r2SCAN meta-GGA gives In4P2AsSb in Pmm2 (remark: doubtful: it includes the strain energy of another functional's geometry) a formation energy of -0.30 eV/atom.
PET-OMAD-S (machine-learned potential) predicts that Tl3AsSeS2 in Cm, No. 8 has a formation energy of -0.28 eV/atom.
rev-vdW-DF2 predicts that a two-dimensional structure of orthorhombic germanium monosulfide in Pnma, No. 62 (1 layer) has a formation energy of -0.27 eV/atom.
DFT-LDA predicts that RbPb2AsBr2 in P-6m2 (remark: doubtful: it includes the strain energy of another functional's geometry) has a formation energy of -0.91 eV/atom.
rVV10 gives CdAsSe3 in R-3, No. 148 a formation energy of -0.18 eV/atom.
PET-MAD-S 1.6 (machine-learned potential) predicts that Zr2TiN3 in P-3m1, No. 164 has a formation energy of -1.94 eV/atom.
DFT-LDA predicts that Ti3MoN2 in Imm2, No. 44 (remark: doubtful: it includes the strain energy of another functional's geometry) has a formation energy of -1.36 eV/atom.
DFT-LDA gives Cu3TaSe3S in R3m (remark: doubtful: it includes the strain energy of another functional's geometry) a formation energy of -0.45 eV/atom.
r2SCAN meta-GGA predicts that ZrTi2N3 in P-3m1 has a formation energy of -1.90 eV/atom.
DFT (PBE) gives rhombohedral BiFeO3 in R3c (remark: not the ground state) a formation energy of -1.13 eV/atom.
SevenNet-l3i5 (machine-learned potential) gives ordered Hf1.5Zr0.5VRe3 in P3m1, No. 156 a formation energy of -0.41 eV/atom.
DFT (PBE) predicts that HfGeZr2O8 in P-42m, No. 111 has a formation energy of -3.00 eV/atom.